First-principles data

At the r2SCAN meta-GGA level, Gd2NiRu3 intermetallic (R-3m) shows a nearest-neighbour Ru–Ru distance of 2.61 Å, a dNN(Ni–Ru) of 2.65 Å and a dNN(Gd–Ru) of 3.07 Å.
According to r2SCAN meta-GGA, ilmenite-type NbNaO3 (R-3) has a dNN(Nb–O) of 1.89 Å and a dNN(Na–O) of 2.35 Å.
At the r2SCAN meta-GGA level, Y4Ir3Ag intermetallic (P4/mmm) shows a dNN(Y–Ir) of 2.96 Å and a dNN(Y–Ag) of 3.03 Å.
At the r2SCAN meta-GGA level, Hf5Co4Rh intermetallic (P4/mmm) shows a dNN(Hf–Co) of 2.73 Å and a dNN(Hf–Rh) of 2.80 Å.
At the r2SCAN+rVV10 level, Ag2GaSnTe4 (silver gallium tin telluride) (Fmm2) shows a dNN(Ga–Te) of 2.62 Å, a dNN(Ag–Te) of 2.76 Å and a dNN(Sn–Te) of 2.91 Å.
According to r2SCAN meta-GGA, KBa2AcF8 (I-4m2) has a dNN(Ac–F) of 2.53 Å, a dNN(Ba–F) of 2.67 Å and a dNN(K–F) of 2.74 Å.
According to r2SCAN meta-GGA, HfZrFe2 intermetallic (P4/mmm) has a dNN(Hf–Fe) of 2.73 Å and a dNN(Zr–Fe) of 2.74 Å.
According to r2SCAN meta-GGA, La2AuZn3Al4 intermetallic (P-4m2) has a dNN(Zn–Al) of 2.53 Å, a dNN(Au–Al) of 2.57 Å and a dNN(La–Zn) of 3.30 Å.
At the r2SCAN+rVV10 level, C6H7IO3 (P21) shows a dNN(H–O) of 0.98 Å, a dNN(C–H) of 1.08 Å, a dNN(C–O) of 1.24 Å, a nearest-neighbour C–C distance of 1.35 Å and a dNN(C–I) of 2.09 Å.
According to r2SCAN meta-GGA, CuZr4C2S (P-6m2) has a dNN(Zr–C) of 2.32 Å, a dNN(Zr–S) of 2.67 Å and a dNN(Zr–Cu) of 2.83 Å.
According to r2SCAN+rVV10, K2Cu2HgCl6 (C2/m) has a dNN(Cu–Cl) of 2.20 Å, a dNN(Hg–Cl) of 2.65 Å and a dNN(K–Cl) of 3.08 Å.
At the r2SCAN+rVV10 level, C6H12N2O7Te (P-1) shows a dNN(O–Te) of 1.91 Å.